Compound & Space group & System & Theory & Remark & Result \\
\hline
gaseous TaI5⁺ & - & doublet, rearranged, cation of: tantalum pentaiodide & ωB97X-D3(BJ) & - & energy of zero-point vibrations 0.097 eV; maximum harmonic vibrational wavenumber 267 cm-1 \\
gas-phase reaction SiH3N(CH3)2 → SiH2N(CH3)2 + H & - & - & a collision-limit estimate on PBE0-D3(BJ) with Lindemann falloff & not checked against measurements & log10 of the upper limit to the rate constant in s⁻¹ at 300 °C in 100 Pa of N$_{2}$ -15.3 \\
amorphous SiO$_{2}$ with 4.1 OH/nm² & - & reaction [CHO2]* + Ru(tmm)(CO)3 → [CHO2]Ru(tmm)(CO)2* + CO (Ru(tmm)(CO)3 = tricarbonyl(trimethylenemethane)ruthenium) at a full inhibitor layer of HCOOH (bound by HCOOH + OH* → CHO2* + H2O; 4.1 per nm²), less one molecule per cell,, 1.45 nm² periodic slab model & rev-vdW-DF2//r2SCAN+rVV10 & not checked against measurements; an unconfirmed saddle; one patch of a glass that a learned potential made; the slab has a lower form & transition-state level, with the zero of energy at the separated reactants 1.27 eV; E$_{a}$ from the adsorbed state 1.73 eV \\
w-Ga$_{0.75}$Sc$_{0.25}$N:In with In at 2.08% of cation sites & - & 0 GPa, Ga$_{35}$Sc$_{12}$InN$_{48}$ quasirandom supercell, single configuration, one polar domain & r2SCAN+rVV10 & this method missed its lab check & piezoelectric coefficient d$_{33}$ 8.9 pm/V; piezoelectric coefficient d$_{31}$ -3.6 pm/V; piezoelectric coefficient d$_{15}$ -3.6 pm/V; clamped-film piezoelectric coefficient d33,f along c 5.64 pm/V \\
gas-phase dissociative electron attachment e⁻ + GeH3(SiMe3) → GeH2(SiMe3)⁻ + H & - & - & CCSD(T)//ωB97X-D3(BJ) & not checked against measurements & thermodynamic threshold (T = 0 K) 1.72 eV \\
alpha-aluminium oxide & #167 & Fe interstitial & DD-RSH-CAM & a lower state may be missing; this method missed its lab check on levels & ZPL energy for electron capture by the +3 charge state 6.73 eV; structural relaxation energy after a defect of charge +3 captures an electron 1.37 eV; ⟨ħω⟩ (e⁻ capture, initial q = +3) 93 meV; lower limit of the Huang-Rhys parameter for electron capture at q = +3 14.6; classical electron capture barrier ΔE$_{b}$ (initial charge +3) 5.26 eV; PL peak position for radiative electron capture by the +3 charge state 5.36 eV \\
antiparallel bilayer of GaSe-type AlS on H-MoTe2 in AbA AccA stacking & - & stacking notation starts at the bottom, capitals mark anions, common in-plane lattice imposed on the layers & HSE06-D3(BJ) on r2SCAN+rVV10 geometries & not checked against measurements & electrostatic potential offset between vacuum plateaus (top minus bottom) 32.1 mV \\
Si(100)-(2×1) passivated with one H per dimer atom (two per dimer) & - & etch step (*Si)SiF3 → *SiF + SiF2(g) (SiF2 leaving; once the site has reacted with 2 HF), in-plane supercell area: 1.18 nm2 & HSE06-D3(BJ)//r2SCAN+rVV10 & r2SCAN+rVV10 missed its lab check on desorption & reaction energy including product desorption 2.25 eV; product desorption energy 0.44 eV \\
the reaction CH3NCH2* → CH3NCH* + H* on Al/Ni-terminated NiAl(110) & - & - & harmonic transition-state theory on rev-vdW-DF2 & this method missed its lab check on barriers & log10(k$_{1}$/s⁻¹), forward step, T = 200 °C 9.9; log10(k$_{1}$/s⁻¹), forward step, T = 300 °C 10.5; log10(k$_{1}$/s⁻¹), forward step, T = 400 °C 10.9; lg(k$_{rev}$/s⁻¹) at 300 °C, site-normalised, unit coverages 8.0; log10 of the probability of reaction per surface impingement from the gas at 300 °C 0.0 \\
HfO$_{2}$($\bar{1}$11) (monoclinic, clean surface) & - & Ru atom (bonded to 10 C) of intact adsorbed Ru(EtCp)2, at a coverage of 0.76/nm² & r2SCAN+rVV10 & - & length of the shortest ruthenium–carbon bond 2.14 Å; longest Ru–C bond length 2.21 Å; height relative to the topmost heavy atom of the surface before adsorption 3.5 Å \\
gaseous PH2(OtBu) & - & name: (tert-butoxy)phosphine & r2SCAN-D4//ωB97X-D3(BJ) & not checked against measurements & IP_vert 9.17 eV; adiabatic ionization energy 8.12 eV \\
osmium (Os) & #194 & free-standing wire, 0.48 nm across and running along [10$\bar{1}$0],, 6 atoms in one repeat length & DFT-r2SCAN & magnetic here, unlike the bulk, perhaps spuriously & largest atomic moment, m$_{max}$ 1.07 Bohr magnetons; algebraically smallest magnetic moment on any atom (largest moment defined as positive) 0.30 Bohr magnetons; summed site magnetic moments Σm_i per 6-atom cell 4.88 Bohr magnetons \\
RhH(PF$_{3}$)(ads) → RhH(ads) + PF$_{3}$(ads) on Rh(111) & - & - & optB88-vdW//rev-vdW-DF2 & the same calculation in rev-vdW-DF2 missed its lab check; a ligand is bound by another atom than usual & activation energy from the adsorbed reactant 0.20 eV \\
nickel monosilicide (NiSi) & #62 & W substituting for Si & DFT-r2SCAN & not checked against measurements & E$_{sol}$(W), μ_W = E$_{bulk}$(W), μ_Si = E$_{bulk}$(Si) 3.28 eV \\
amorphous In-Ga-Zn oxide (In:Ga:Zn = 3:1:1) & - & O atom (neighbours Zn at 1.92 Å (which has 4 O), Zn at 1.97 Å (5 O), Zn at 1.98 Å (5 O), In at 2.13 Å (6 O)), defect-free, quenched sample 3, rearranged to a lower form, 1 eV broadening, energy scale calibrated to ZnO's measured peak & LAK with a full core hole on r2SCAN geometries & such values missed their lab check; a learned potential made the glass & rising-edge energy at 0.25 Mb in the O K-edge absorption spectrum 532.34 eV; normalized first moment of the O K-edge XAS spectrum over 528–548 eV 538.56 eV; photon energy of the 1st of 2 absorption maxima at the oxygen K edge 535.2 eV; O K-edge photoabsorption peak location (no. 2 of 2) 539.2 eV \\
*HCOOH → *COOH + *H on CH$_{2}$CHCH$_{2}$*-precovered Mo(110), 2.7 CH$_{2}$CHCH$_{2}$* nm⁻² & - & periodic surface cell of 1.12 square nanometres & RPBE//rev-vdW-DF2 & - & activation energy from the adsorbed reactant 0.13 eV; activation barrier for the back reaction starting from separately adsorbed products 0.97 eV; change in apparent activation energy relative to the clean surface, both measured from the gas phase 0.32 eV \\